Calculated properties

gallium(III) arsenide, arsenic–gallium divacancy, charge -1, spin 1/2, about Cs symmetry, nucleus: As with 4 Ga at 2.45 to 2.46 Å, 6.21 Å from the atom with the most spin, mean of 2 alike by DD-PBE0 on HSE06 geometries (remark: this charge is never the stable one) → quadrupole coupling eQVzz/h of ⁷⁵As 7.33 MHz, net spin on the atom (in its Voronoi cell) 0.014 electrons